{"compound": "MgRhCuCdSb2", "space_group": "Cc", "method": "r2SCAN+rVV10", "formation energy [eV per atom]": -0.31}